Computed values

Compound & Symmetry & Case & Functional & Remark & Principal ²⁹Si hyperfine value (smallest in size) [MHz] & Principal ²⁹Si hyperfine value (middle in size) [MHz] & Principal ²⁹Si hyperfine value (largest in size) [MHz] \\
\hline
4H-SiC & - & complex formed by antisite silicon on the carbon sublattice and the carbon vacancy (Si$_\text{C}$–V$_\text{C}$), 4H polytype, charge -1, spin 1/2, on the quasi-cubic site of C and the quasi-cubic site of C, about C1 symmetry, nucleus: Si with 3 C at 1.90 to 1.96 Å, 2.89 Å from the atom with the most spin & hybrid DFT (HSE06) & the isotropic part lacks core polarization & -276 & -284 & -346 \\
β-Si$_{3}$N$_{4}$ & - & complex formed by a carbon-for-nitrogen substitution and a phosphorus-for-silicon substitution (C$_\text{N}$–P$_\text{Si}$), charge -1, spin 1/2, on the N site with 3 Si at a mean 1.74 Å, about Cs symmetry, nucleus: Si with 4 N at 1.68 to 1.74 Å, 3.0 Å from the atom with the most spin, mean of 2 alike & hybrid DFT (HSE06) & this charge is never the stable one; the isotropic part lacks core polarization & -82.9 & -83.8 & -103 \\
α-quartz SiO$_{2}$ & - & complex formed by a germanium-for-silicon substitution and a phosphorus-for-silicon substitution (Ge$_\text{Si}$–P$_\text{Si}$), charge 0, spin 1/2, about C1 symmetry, nucleus: Si with 4 O at 1.60 to 1.62 Å, 3.19 Å from the atom with the most spin & hybrid DFT (HSE06) & this charge is never the stable one; the isotropic part lacks core polarization & -29.8 & -29.8 & -35.1 \\
diamond cubic Si & Fd$\bar{3}$m & germanium at an interstitial site (Ge$_\text{i}$), charge +1, spin 1/2, about C3v symmetry, nucleus: Si with 4 Si at 2.35 to 2.41 Å, 2.97 Å from the atom with the most spin, mean of 3 alike & hybrid DFT (HSE06) & this charge is never the stable one; probably depends on the cell's size; the isotropic part lacks core polarization & -13.6 & -13.8 & -16.7 \\